Computed values

Calculations on AlAu₂Zr (space group P6₃/mmc, #194) with DFT-LDA yield an electronic DOS in a window of about ±0.2 eV centered on the Fermi energy of 0.493 states/eV per atom.
Calculations on NiPtFe₄ (space group Cmmm, #65) (+1.6% (001) biaxial strain) with GGA-PBEsol yield a largest Ni–ligand distance in the first coordination shell of 2.629 angstrom and a lattice strain perpendicular to the (001) planes of -2.558 %.